DFT results

Q: What does r²SCAN+rVV10 give for the band of the N-H stretch of weakly hydrogen-bonded NH2 bonded to Hf and Si (one mode per cell) at the reacting site after the step N-H* + Hf(NEtMe)4 → N-Hf(NEtMe)3* + HNEtMe on (101) facet of SiO2 (α-cristobalite) terminated by NH2 at an areal density of 4.9 nm⁻² (in-plane cell area of 1.6 nm²) (remark: not checked against measurements; one of several forms of this termination; the product may have lower forms)?
A: The IR intensity per cell from the dynamic dipole normal to the surface is 2.9 km/mol.

Task: estimate the PBEsol result for the band of the symmetric Si-H stretch of SiH3 bonded to Ge (one mode per cell) at the reacting site after the step Si2H6(g) → SiH3* + SiH3* (at the two atoms of one dimer (bare Si and bare Ge)) on otherwise H-terminated Si(001)-2×1 (in-plane cell area of 2.4 nm²) (remark: not checked against measurements; the product may have lower forms).
Answer: IR intensity per cell from the dynamic dipole normal to the surface 17 km/mol

Task: estimate the rev-vdW-DF2 result for the band of the rock of NH2 bonded to two Si (one mode per cell) at the reacting site before the step N-MoF5* + N2H4 → N-MoF4(NHNH2)* + HF (earlier: MoF6 binds at N-H and loses F as HF; one surface proton had also moved) on β-Si3N4(0001) covered with NH2 (6.0 nm⁻²) and NH (6.0 nm⁻²) (in-plane cell area of 1.5 nm²) (remark: not checked against measurements; less sure, as it couples to atoms that were held).
Answer: IR intensity per cell from the dynamic dipole normal to the surface 1.6 km/mol